Computed values

When unstrained GeSe2 (amorphous) is measured, the optical gap is 2.2 eV (optical absorption).
Q: What does HSE06 give for GeSe2 (space group Fdd2) (+2.4% biaxial strain in the (100) plane, other dimensions held)?
A: The theoretical band gap Eg is 2.56 eV.

Task: estimate the GGA-PBEsol result for MoAu5 (space group P-62m) (-1% biaxial strain in the (0001) plane).
Answer: theoretical band gap Eg 0.00 eV

Q: What does HSE06 give for GdCuSTe (space group R-3m) (+1% uniaxial strain along [0001])?
A: The theoretical band gap Eg is 1.73 eV.

Q: What does HSE06 give for Bi₅InSr₂ (space group I4/mmm)?
A: The theoretical band gap Eg is 0.00 eV.

Task: estimate the HSE06 result for ZrTi3O8 (space group Pm) (-2.4% uniaxial strain along [010]).
Answer: theoretical band gap Eg 4.27 eV

Task: estimate the r²SCAN result for In₅NiYb (space group P4/mmm) (remark: 4f levels left out).
Answer: theoretical band gap Eg 0.00 eV

Task: estimate the HSE06 result for ordered Mg₀.₆Zn₀.₃Hg₀.₁S₀.₂Te₀.₈ (space group Cm).
Answer: theoretical band gap Eg 1.38 eV

In the lab, unstrained MgSiO3 (enstatite, Pbca) shows a band gap of 8.8 eV (300 K, normal-incidence specular reflectance).
Task: estimate the GGA-PBEsol result for post-perovskite MgSiO₃ (under uniaxial strain of +2.4% in the [100] direction).
Answer: theoretical band gap Eg 4.55 eV